## isolated neutral Sc–Sr atom pair, lowest state found, referenced to the free atoms
scalar-relativistic PBE0 results
remark: not checked against measurements
interaction energy (2 Å apart): 3.583 eV
interaction energy (2.2 Å apart): 1.970 eV
interaction energy (2.4 Å apart): 1.172 eV
interaction energy (2.6 Å apart): 0.538 eV
interaction energy (2.8 Å apart): 0.127 eV
interaction energy (3 Å apart): -0.071 eV

## Cl/Si(100)-(2×1) with Cl-Si-Si-Cl dimers, etch step (*Si)2(*SiCl)Si• + COF2(g) → (*Si)2(*SiCl)SiF + COF(g) (the dangling bond taking F from COF2), simulation box with 1.18 nm² in-plane area
rev-vdW-DF2//r2SCAN+rVV10 results
remark: not checked against measurements
reaction energy (from the separated reactants to the separated products): -0.40 eV
reaction energy (from the separated reactants to the adsorbed products, before desorption): -0.55 eV
desorption energy of the gaseous product: 0.15 eV

## gas-phase reaction CH3NHCCH → CH3NCCH + H
a collision-limit estimate on CCSD(T)//PBE0-D3(BJ) with Lindemann falloff results
remark: not checked against measurements
log10 of an upper bound on the rate constant in s⁻¹ (300 °C, in 100 Pa of N2): -15.3

## gas-phase ion-pair formation e⁻ + Ge(NMe2)3 → Ge(NMe2)2⁺ + NMe2⁻ + e⁻
ωB97M-V//ωB97X-D3(BJ) results
remark: not checked against measurements
thermochemical threshold energy at 0 K: 7.88 eV

## beta-Si3N4 (P6_3/m, No. 176), Zn interstitial, charge state +2
DFT-HSE06 results
remark: rough, as an atom is too loosely held to be harmonic
stretching force constant between Zn and N (the 3 nearest N): 1.1 eV/Å²

## gaseous Al(N(CH3)2)2(CH3), 10 Pa diluted in 100 Pa N2
unimolecular rate theory on PBE0-D3(BJ) results
remark: the same calculation in ωB97M-V missed its lab check on main-group rates
log10 of the total one-step unimolecular decomposition rate in s⁻¹ (100 °C): -10.9
log10 of the total one-step unimolecular decomposition rate in s⁻¹ (200 °C): -5.9
log10 of the total one-step unimolecular decomposition rate in s⁻¹ (300 °C): -2.5
log10 of the total one-step unimolecular decomposition rate in s⁻¹ (400 °C): -0.2
temperature at which the total one-step unimolecular decomposition rate reaches 0.01 s⁻¹: 320 °C

## CrB-type HfAl
RPBE//rev-vdW-DF2 results
harmonic enthalpy of formation at 298 K: -0.398 eV/atom

## clean ruthenium (0001) versus OH-terminated amorphous Ta2O5 (4.7 OH/nm²), initial uptake of tricarbonyl(trimethylenemethane)ruthenium after the inhibitor trimethoxy(propyl)silane (100 Pa; a layer with a one-molecule gap in each cell wherever it stays), p_precursor = 10 Pa
transition-state theory on r2SCAN+rVV10 (no better than guessing on published processes) results
remark: this method missed its lab check on sticking probabilities; first steps on ideal surfaces, not a film's selectivity; one patch of a glass that a learned potential made; the slab has a lower form; this approach missed its lab check on selectivity; uptake on Ru(0001) may be too high; uptake on Ta2O5 may be too high
log10 of the uptake rate on Ru(0001) over that on Ta2O5 (150 °C): 10.4
log10 of the uptake rate on Ru(0001) over that on Ta2O5 (250 °C): 10.1

## gaseous Ga(EtCp), name: (ethylcyclopentadienyl)gallium
ωB97X-D3(BJ) results
Hirshfeld charge on the Ga atom: 0.14 e
Hirshfeld charge on the ethylcyclopentadienyl ligand: -0.13 e

## Mo(C2H4)Cl3 adsorbed on Mo(110)
rev-vdW-DF2 results
C-C bond length within the adsorbate: 1.51 Å
C-H bond length within the adsorbate: 1.14 Å
longest Mo-Cl bond length within the adsorbate: 2.66 Å

## C–H bond cleavage of C5H6* to C5H5* and H* over Si-terminated Mo3Si(110)
harmonic transition-state theory on rev-vdW-DF2 results
remark: this method missed its lab check on barriers
log10 of the forward rate constant in s⁻¹ (200 °C): 6.5
log10 of the forward rate constant in s⁻¹ (300 °C): 7.8
log10 of the forward rate constant in s⁻¹ (400 °C): 8.8
log10 of the backward rate constant in s⁻¹ (300 °C, per site at unit coverages): 9.5
log10 of the reaction probability per collision from the gas (300 °C): -0.1

## Cu (Fm-3m, No. 225), substitutional Al-Ru pair (both on Cu sites), 108-site supercell, pair separation 2.52 Å, lattice-site separation 2.53 Å, 4 common host neighbors
PBEsol on rescaled r2SCAN geometries results
remark: the same calculation in r2SCAN missed its lab check on indium's pairs in Cu and Ag
binding energy (positive if they attract): 0.246 eV

## gas-phase electron-impact dissociative ionization OsCl + e⁻ → Os⁺ + Cl + 2e⁻
r2SCAN-D4//ωB97X-D3(BJ) results
remark: not checked against measurements; includes a large, rough spin-orbit shift
thermochemical threshold energy at 0 K: 12.19 eV

## oxygen interstitial in low-density a-InGaZnO4 with a density of 5.24 g cm⁻³, at a site where it rests at charge 0 as a peroxide ion, with O bonded to Ga at 1.99 Å, In at 2.21 Å, and O bonded to Zn at 2.07 Å, In at 2.25 Å, Zn at 2.29 Å, Fermi level at the conduction band minimum, against ½O2
HSE06 (relaxed in HSE06) results
remark: a learned potential made the glass; not checked against measurements, and a related check on crystals missed; one site in one model
formation energy (charge 0): 0.80 eV

## CHC(a) → C2(a) + H(a) on the Si-terminated (10-12) face of TaSi2
harmonic transition-state theory on RPBE//rev-vdW-DF2 results
log10 of the forward rate constant in s⁻¹ (200 °C): -4.0
log10 of the forward rate constant in s⁻¹ (300 °C): -1.0
log10 of the forward rate constant in s⁻¹ (400 °C): 1.2
log10 of the backward rate constant in s⁻¹ (300 °C, per site at unit coverages): 5.3

## a-In-Ga-O (cation ratio In:Ga = 3:1), O atom (bonded to 2 In and 2 Ga; to 3 In and 1 Ga without the defect; 2.39 Å from the defect) at interstitial H (charge -1; as H on metal; nearest metals In at 1.7 Å, Ga at 2.3 Å, In at 3.0 Å, Ga at 3.2 Å and Ga at 3.2 Å)
HSE06 on r2SCAN geometries results
remark: such values missed their lab check; a learned potential made the glass; the structure isn't a minimum in HSE06; usually not the lowest form at this charge; includes a lasting rearrangement of the glass
quadrupole coupling C_Q of ¹⁷O: -2.03 MHz

## isolated neutral Na–Xe atom pair, lowest-energy state found, μ > 0 for Xe(δ+) polarity
scalar-relativistic r2SCAN results
dipole moment (0.6 Å apart): 1.35 D
dipole moment (0.7 Å apart): 3.91 D
dipole moment (0.8 Å apart): 3.91 D
dipole moment (0.9 Å apart): 3.70 D
dipole moment (1 Å apart): 3.53 D
dipole moment (1.1 Å apart): 3.36 D

## amorphous Al2O3 film surface with an areal OH density of 7.2/nm², reaction MoCl5 → MoCl4* + Cl* at a full inhibitor layer of dichlorodimethylsilane (bound by SiMe2Cl2 + H* → SiC2H6Cl* + HCl; 3.6 per nm²), less one molecule per cell,, 1.11 nm² of surface per supercell
rev-vdW-DF2//r2SCAN+rVV10 results
remark: not checked against measurements; one patch of a glass that a learned potential made; the slab has a lower form
transition-state energy (relative to the separated reactants): 0.77 eV
activation barrier (from the adsorbed state): 1.33 eV
shift of the transition-state energy by the inhibitor (inhibited less uninhibited surface, each at its best site): 2.18 eV

## bare (111)-oriented iridium surface, surface Ir atom (bonded to 9 Ir, and to N of the adsorbate; 0.1 Å above the adsorbate-free surface's top heavy atom) beside intact adsorbed HNMe2, at a coverage of 0.98/nm²
r2SCAN ΔSCF on r2SCAN+rVV10 geometries results
remark: its lab check passed, but had no case like this
core-level Ir 4f7/2 binding energy (from the Fermi level, calibrated to one measured line): 60.70 eV
core-level Ir 4f7/2 binding-energy shift (relative to the substrate's own line): -0.11 eV
initial-state part of the Ir 4f7/2 shift (relative to the substrate's own line): -0.21 eV
final-state (screening) part of the Ir 4f7/2 shift (relative to the substrate's own line): 0.10 eV

## gas-phase reaction NbCl4(hmds) → NbCl4 + hmds, hmds: bis(trimethylsilyl)amido
a collision-limit estimate on ωB97M(2)//PBE0-D3(BJ) results
remark: not checked against measurements
log10 of an upper bound on the high-pressure rate constant in s⁻¹ (200 °C): -13.4
log10 of an upper bound on the high-pressure rate constant in s⁻¹ (300 °C): -7.3
log10 of an upper bound on the high-pressure rate constant in s⁻¹ (400 °C): -3.0

## rutile SnO2 (P42/mnm), N on O's site next to a vacancy of O, charge +2, spin 1/2, about C2v symmetry, nucleus: O with 3 Sn at 2.04 to 2.07 Å, 3.45 Å from the atom with the most spin, mean of 2 alike
DD-PBE0 on HSE06 geometries results
isotropic ¹⁷O hyperfine coupling a: 0.27 MHz
axial ¹⁷O hyperfine coupling b (A∥ = a + 2b): -0.73 MHz
quadrupole coupling eQVzz/h of ¹⁷O: 6.50 MHz
net spin on the atom (in its Voronoi cell): 0.003 electrons

## gaseous ScCl2(OMe)⁻, doublet, anion of: dichloro(methoxo)scandium
ωB97X-D3(BJ) results
zero-point energy: 1.158 eV
lowest harmonic wavenumber: 42 cm-1
highest harmonic wavenumber: 2990 cm-1

## gaseous ZnHCl
ωB97X-D3(BJ) results
dipole moment: 1.77 D

## 2H-MoS2 (P6_3/mmc, No. 194), Ti interstitial, atoms exchanged with reservoirs of the pure elements
r2SCAN+rVV10 with HSE06 band edges results
remark: a lower state may be missing; not checked against measurements
formation energy with Fermi level in mid gap: 0.32 eV
most stable charge with Fermi level in mid gap: 2 e